Calculated properties

underdense amorphous InGaZnO₄ of density 5.53 g/cm³, Ga atom (neighbours O at 1.76, 1.77 and 1.80 Å; nearest metal Ga at 2.94 Å; 2.39 Å from the defect) at an O vacancy (charge +2; the missing O was bonded to 1 In, 1 Ga and 2 Zn; nearest metals Ga at 2.4 Å, In at 2.5 Å, Zn at 2.5 Å, Zn at 2.8 Å and Ga at 3.2 Å) by r²SCAN ΔSCF (remark: not checked against measurements; a learned potential made the glass; without the cell's charged background, about 0.2 eV higher per unit of positive charge) -> core-level Ga 2p binding-energy shift (relative to its element's mean in the defect-free film) 0.99 eV
bond-breaking step that turns adsorbed CH₃ into adsorbed CH₂ plus hydrogen adatom on Co/Si-terminated CoSi(100) by RPBE//rev-vdW-DF2 -> activation barrier from the adsorbed reactant 0.57 eV
an isolated pair of neutral Nb and Re atoms, lowest electronic state found, relative to the separate atoms by scalar-relativistic r²SCAN (remark: not checked against measurements; lacks spin-orbit coupling, which matters here) -> interaction energy (1.8 Å apart) -3.159 eV, interaction energy (2 Å apart) -4.320 eV
an N vacancy near the interface of Al2O3 on GaN(0001), 1.5 Å into the GaN from interface 1, the Ga face, (0001), of GaN against Al2O3, at a site bonded to 4 Ga by HSE06 hybrid DFT (remark: one site in one model; this method missed its lab check) -> isotropic Ga-69 hyperfine coupling of the atom with the most spin (charge state 0) 978.1 MHz
α-quartz SiO₂, Hf–O complex (Hf_Si–Oᵢ), charge 0, atom: O with 1 O at 1.54 Å, 1 Hf at 2.05 Å and 1 Si at 2.08 Å, part of the defect by r²SCAN ΔSCF (remark: such values missed their lab check; less sure, as charge may have moved towards the hole) -> core-level O 1s binding-energy shift (relative to the perfect crystal) 0.53 eV, final-state (screening) part of the O 1s shift (relative to the perfect crystal) -1.08 eV
polar orthorhombic (Pca21) HfO2 with Ca on 6.25% of the cation sites and compensating vacancies on 3.12% of the O sites, (001) film at -2% biaxial strain, one quasi-random Hf30Ca2O62 cell, single domain, axis 1 the long one and 3 along the polarization as counted from fluorite by DFT-LDA (remark: not checked against measurements) -> elastic constant C44 90 GPa, elastic constant C55 91 GPa, elastic constant C66 128 GPa
amorphous In-Zn-O with In:Zn = 1:1, O atom (bonded to 3 In at 2.05 to 2.08 Å), quenched structure 2, no defects by r2SCAN meta-GGA (remark: such values missed their lab check; a learned potential made the glass) -> quadrupole coupling C_Q of ¹⁷O 4.73 MHz, field-gradient asymmetry η 0.50
gas-phase dissociation AlF3(NCMe)⁺ → AlF3⁺ + MeCN, NCMe: acetonitrile by ωB97M-V//ωB97X-D3(BJ) (remark: not checked against measurements; unsure, as CCSD(T) disagrees) -> dissociation energy at 0 K 3.49 eV
wurtzite ZnO (P6₃mc, No. 186), interstitial N (Nᵢ), ground-state configuration in each charge state by r2SCAN meta-GGA (remark: not checked against measurements) -> relaxation volume (charge +1, Fermi level at the valence band top) 14.7 Å³, relaxation volume (charge +1, Fermi level at the conduction band bottom) 16.3 Å³, slope of the formation energy with tensile biaxial strain in the (001) plane (charge +1, Fermi level at the valence band top) -151 meV/%, slope of the formation energy with tensile strain under uniaxial stress along [100] (charge +1, Fermi level at the valence band top, minimum over orientations) -49 meV/%, slope of the formation energy with tensile strain under uniaxial stress along [100] (charge +1, Fermi level at the valence band top, maximum over orientations) -22 meV/%
the gas-phase dissociative electron attachment e⁻ + RuCl2(CO)3 → RuCl(CO)3⁻ + Cl by B2GP-PLYP-D3(BJ)//ωB97X-D3(BJ) (remark: not checked against measurements) -> thermochemical threshold energy at 0 K -0.22 eV
Ti(0001) under 3% of biaxial tension by DFT (PBEsol) -> work function 4.32 eV
DMAS on bare Pt(111), coverage 0.94 per nm², reacted: split into SiC2H6N (on Pt) and 3 × H (on Pt), 3 Si-H bonds opened by rev-vdW-DF2 -> shortest bond from adsorbate Si to surface Pt 2.27 Å
H-transfer step from adsorbed CHCHCHCCHO to the Ir(111) surface, CHCHCHCCHO* → CCHCHCCHO* + H* by r²SCAN+rVV10//rev-vdW-DF2 (remark: the same calculation in rev-vdW-DF2 missed its lab check) -> activation barrier from the adsorbed reactant 0.56 eV
wurtzite CoO(0001) with 5.7 bridging OH per nm² (a model of cobalt's native oxide), MoCl5 adsorbed, 1.40 nm² cell by transition-state theory on HSE06-D3(BJ)//r²SCAN+rVV10 (remark: not checked against measurements; includes a rearrangement of the surface) -> Arrhenius activation energy of molecular desorption (250 °C) 4.56 eV, log10 of the rate constant of molecular desorption in s⁻¹ (150 °C) -36.7, log10 of the rate constant of molecular desorption in s⁻¹ (250 °C) -26.4, log10 of the rate constant of molecular desorption in s⁻¹ (350 °C) -19.3, log10 of the rate constant of molecular desorption in s⁻¹ (450 °C) -14.3
adsorbed CH₃C(CH)CH₃ on W(110) by rev-vdW-DF2 -> net Bader charge on the adsorbate -0.94 e, work function change on adsorption (one adsorbate per 1.14 nm²) -0.51 eV, highest harmonic wavenumber of the adsorbate 3012 cm-1
gaseous PdCl2, name: palladium dichloride by ωB97M-V//ωB97X-D3(BJ) -> Pd 4d share of the extra electron's orbital in the relaxed anion 56 %, Cl 3p share of the extra electron's orbital in the relaxed anion 43 %, root-mean-square radius of the extra electron's orbital in the relaxed anion 1.9 Å
gas-phase reaction SeH(OiPr) → SeH + OiPr by a collision-limit estimate on ωB97M-V//PBE0-D3(BJ) (remark: not checked against measurements) -> log10 of an upper bound on the high-pressure rate constant in s⁻¹ (200 °C) -5.9, log10 of an upper bound on the high-pressure rate constant in s⁻¹ (300 °C) -1.8, log10 of an upper bound on the high-pressure rate constant in s⁻¹ (400 °C) 1.1
amorphous Ga-Zn-O with Ga:Zn = 1:5, O atom (bonded to 4 Zn; 3.54 Å from the defect) at interstitial H (charge -1; as H on metal; nearest metals Zn at 1.6 Å, Zn at 1.7 Å, Zn at 3.2 Å, Zn at 3.2 Å and Zn at 3.2 Å) by LAK on r²SCAN geometries (remark: such values missed their lab check; a learned potential made the glass; usually not the lowest form at this charge; the sign means little, as η is near 1) -> quadrupole coupling C_Q of ¹⁷O 2.18 MHz
N adatom on NH₂/H-terminated Si(100)-(2×1) (one of each per dimer, all NH₂ on the same side of the row), adsorbate surface density 0.85 × 10¹⁸ m⁻² by r²SCAN+rVV10 (remark: the gap nearly closes, so it's sensitive to the cell and method; a bond of the surface opens) -> shortest bond from adsorbate N to surface Si 1.65 Å
SiMe3(OH) adsorbed on TiN(111), with a full layer of NH in the places of the next N, molecular adsorption, coverage 1.08 nm⁻² by rev-vdW-DF2 (remark: not checked against measurements; an idealized termination) -> adsorption energy (negative if bound) -0.55 eV
polar Pca2₁ orthorhombic HfO₂, (001)-oriented layer strained biaxially by +2%, whole-crystal polarization flip in which oxygen goes through the planes of metal atoms, by way of Pbcm by r2SCAN meta-GGA (remark: the same calculation in r2SCAN+rVV10 missed its lab check; real films switch at far lower fields) -> intrinsic coercive field from the path's steepest slope (forward) 18.0 MV/cm, intrinsic coercive field from the path's steepest slope (backward) 17.9 MV/cm
Mo on Rh(111)-supported pseudomorphic bilayer Ru (one adatom) by transition-state theory on PBEsol (remark: not checked against measurements; the added element's arrangement is assumed) -> rate per path of hopping in the easiest direction (25 °C) 170 s⁻¹, rate per path of hopping in the easiest direction (100 °C) 20000 s⁻¹, rate per path of hopping in the easiest direction (250 °C) 4.4e+06 s⁻¹, rate per path of hopping in the easiest direction (400 °C) 8.8e+07 s⁻¹
the second transition state in the aqueous cleavage of the Si-H bond of SiH(SiH3)2-H (a cluster model of silicon) by HF2⁻, no further explicit waters, etchant at 1 mol/L, associative path; at this point: Si-H breaks and H transfer by ωB97M-V/SMD//B3LYP-D4 -> Si-H Wiberg bond order (bond to the leaving group) 0.20, intrinsic atomic orbital charge on the central Si 0.66 e, intrinsic atomic orbital charge on the leaving H -0.26 e
gas-phase reaction YCp2(SMe) → YCp2 + SMe by a collision-limit estimate on r²SCAN-D4//PBE0-D3(BJ) (remark: not checked against measurements) -> log10 of an upper bound on the high-pressure rate constant in s⁻¹ (200 °C) -22.5, log10 of an upper bound on the high-pressure rate constant in s⁻¹ (300 °C) -15.3, log10 of an upper bound on the high-pressure rate constant in s⁻¹ (400 °C) -10.2